Calculated properties

(111) cleavage with F occupying interstitial sites on the fracture plane in Cu (copper) [Fm-3m, #225] (Γ_F = 4.52 nm⁻² (1 per 4 primitive 2D cells), cell charge q = 0, cleaved between atomic planes spaced by 2.06 Å) was studied in PBEsol on rescaled r²SCAN geometries (remark: not checked against measurements), where its segregation energy per F atom from the bulk to the relaxed fracture surface (negative for an embrittler) equals -3.36 eV, its change in relaxed work of separation ΔW_sep/W_sep,0 relative to the pure crystal equals -74.5 % and its relaxed cleavage energy (sum over both faces) equals 0.840 J m-2.